Simulation summary

Within HSE06, KBa2ReO6 [No. 225] is found to have a cell volume per atom of 16.1 Å³ per atom. Within r²SCAN, Zr3TaC2N2 [No. 166] (+3% biaxial strain in the (0001) plane) is found to have a cell volume per atom of 12.5 Å³ per atom. PdNi3Si4 [No. 38] (-2% biaxial strain in the (100) plane) was studied in SevenNet-0 (machine-learned potential), where its cell volume per atom equals 12.3 Å³ per atom. Mg2ZnBN3 [P63/mmc] was studied in PBEsol, where its cell volume per atom equals 12.1 Å³ per atom.